| compound | space group | functional | result |
|---|---|---|---|
| Sb$_2$Te$_2$O$_7$ | C2/m | r²SCAN+rVV10 shifted to the HSE06 gap | refractive index n for 589 nm light polarised at 16° to the c axis 2.15; index of refraction for b-polarized light (589 nm) 2.21; refractive index for 589 nm light polarised at an angle of 27° to the a-axis 2.45 |
| Zn$_2$Cu$_7$Y$_3$ | R-3m | DFT-r2SCAN | principal component of the electric field gradient at the zinc site -3.42 ×10²¹ V/m²; asymmetry parameter of the electric field gradient at Zn 0.00; modulus of the zinc nuclear quadrupole coupling e²Qq/h 10.1 MHz; frequency of the uppermost Zn NQR line 3.03 MHz |
| C$_9$H$_6$O$_2$ | P-1 | r²SCAN+rVV10 | elastic stiffness C24 -7.4 GPa; elastic stiffness C25 2.0 GPa; elastic stiffness C26 -3.1 GPa; elastic stiffness C34 -7.6 GPa; elastic stiffness C35 -3.0 GPa; elastic stiffness C36 -4.0 GPa |
| Sn$_4$CrSe$_8$ | R-3m | r²SCAN+rVV10 | nearest-neighbour bond length d(Cr–Se) 2.58 angstrom; nearest-neighbour bond length d(Sn–Se) 2.75 angstrom |
| Ir$_2$GdB$_2$ | Fddd | DFT-r2SCAN | 450 nm reflectance 41 %; 550 nm reflectance 38 %; 633 nm reflectance 38 %; 650 nm reflectance 38 % |
| C14 Laves phase Os$_2$Er | - | DFT-r2SCAN | width of the hyperbolic region 0.00 eV; mean imaginary dielectric constant ε₂ due to interband transitions at wavelengths of 800 to 2500 nm 49 |
| MgKBO$_3$ | P2$_1$3 | GW (G0W0 from r²SCAN) | computed E$_g$ (direct) 8.10 eV; Z factor at the valence band edge 0.81; QP renormalization factor Z$_{CBM}$ 0.88 |
| SrBa$_2$TeO$_6$ | R-3 | DFT-r2SCAN | number of electrons in occupied 2p states per O atom 5.2; barycentre of the filled part of the O 2p band referenced to the valence band edge E$_v$ -1.62 eV |
| Rh$_4$ZrMgSc$_2$ | R-3m | DFT-r2SCAN | product of resistivity and electron mean free path along the least favourable axis 23.2 ×10⁻¹⁶ Ω m² |
| ZrHf$_5$N$_6$ | C2/m | DFT-r2SCAN | ΔE$_f$ -1.89 eV per atom |
| Bi$_8$AuNi$_3$ | R-3 | DFT-r2SCAN | nearest-neighbour bond length d(Ni–Bi) 2.64 angstrom; nearest-neighbour bond length d(Au–Bi) 2.91 angstrom |
| VLaSe$_4$ | P-1 | DFT-HSE06 | computed E$_{gap}$ 1.78 eV |